compound  space group  functional  contrast for dense lines and spaces on the mask [%]  reticle-induced offset in best focus between two pitches [nm]
Y$_{4}$Sb$_{3}$  I-43d  Meep, on r2SCAN+rVV10  93.6  7.6
HfNb$_{2}$Mo  Immm  Meep, on r2SCAN  91.0  12.4
Fe8Ni  I4/mmm  Meep, on r2SCAN  94.0  15.3
Pr$_{2}$B$_{5}$  C2/c  Meep, on r2SCAN  96.6  5.8
VNiSi  Pnma  Meep, on r2SCAN  96.4  6.1
Sr$_{2}$NiIr$_{2}$  Immm  Meep, on r2SCAN  94.6  11.1
Nd$_{4}$OsIn  F-43m  Meep, on r2SCAN  92.4  14.7
CoIn  P6/mmm  Meep, on r2SCAN  92.6  11.3
Pd$_{7}$InAs$_{2}$  I4/mmm  Meep, on r2SCAN+rVV10  97.7  6.6
TiW$_{3}$P$_{4}$  P-6m2  Meep, on r2SCAN  95.0  5.5
SrRhBi$_{2}$  Cmcm  Meep, on r2SCAN+rVV10  93.2  10.7
Y$_{3}$InN  Pm-3m  Meep, on r2SCAN  93.5  12.0
Fe$_{5}$Ir  Cmmm  Meep, on r2SCAN  92.9  12.0
HoPt$_{7}$Sb$_{2}$  I4/mmm  Meep, on r2SCAN  95.9  7.0
Zr$_{3}$AsTe$_{3}$  R3m  Meep, on r2SCAN+rVV10  96.3  6.5
MnFe$_{5}$  Amm2  Meep, on r2SCAN  94.5  13.4
BiIn$_{2}$O$_{5}$  C2/c  Meep, on r2SCAN  100  12.1
Pr$_{3}$Ni$_{4}$Ga$_{2}$  C2/m  Meep, on r2SCAN  94.1  9.5
PrAuSn  P6$_{3}$mc  Meep, on r2SCAN  93.3  11.5
Sr$_{2}$FeAlPO$_{3}$  P4/nmm  Meep, on r2SCAN  100  12.3
Sc$_{2}$BiO  P4/nmm  Meep, on r2SCAN+rVV10  93.8  9.0
Fe$_{4}$Al  I4/m  Meep, on r2SCAN  98.5  6.0
MgFe$_{4}$  I4/m  Meep, on r2SCAN  96.0  6.8
MgAg$_{3}$Sn  Cmcm  Meep, on r2SCAN  94.8  15.6